Calculated properties

CrPtGa in Cm by r²SCAN => electrons per atom (filled shells, Ga 4p) 2.3, band centre from the Fermi level (filled shells, Ga 4p) -4.24 eV
Y4Cu3Ga in Pmm2 by r²SCAN => electrons per atom (filled shells, Y 4d) 2.1, band centre from the Fermi level (filled shells, Y 4d) -1.76 eV, electrons per atom (filled shells, Cu 3d) 9.7, band centre from the Fermi level (filled shells, Cu 3d) -3.29 eV, electrons per atom (filled shells, Ga 4s) 1.2, band centre from the Fermi level (filled shells, Ga 4s) -6.36 eV